## ZnIn2Cl4 [C2/m]
rVV10 results
bulk modulus K: 19 GPa

## monoclinic Cs3RbAu2As2 [Pm]
DFT (PBEsol) results
bulk modulus K: 18 GPa

## HgZn4Se3Te2 [R3m]
Stillinger-Weber (force field) results
bulk modulus K: 68 GPa

## Ta2V3Nb [R-3m]
DFT (PBEsol) results
bulk modulus K: 206 GPa

## tetragonal VWMo2Si8 [P4/mmm]
PET-OMat-S (machine-learned potential) results
bulk modulus K: 197 GPa

## tetragonal Hf3Ru2Fe [P4/mmm]
MACE-MPA-0 (machine-learned potential) results
bulk modulus K: 184 GPa

## tetragonal RuAuZn2 [P4/mmm]
MACE-MPA-0 (machine-learned potential) results
bulk modulus K: 142 GPa

## CdLaZnIn2 [I-4m2]
PET-MAD-S 1.6 (machine-learned potential) results
bulk modulus K: 68 GPa